DFT-r2SCAN run on IrPt2Sn3Y3(11-21) surface (space group P-62m) finished: adsorption energy of whole CH4 in r2SCAN = -0.19 eV, energy of CH4's fragments side by side in r2SCAN = 0.11 eV